Simulation summary

Ca2ZnPN in P2_1/m, monoclinic by r2SCAN meta-GGA -> shortest Zn–N distance 1.91 Å, shortest Ca–N distance 2.32 Å, shortest Zn–P distance 2.32 Å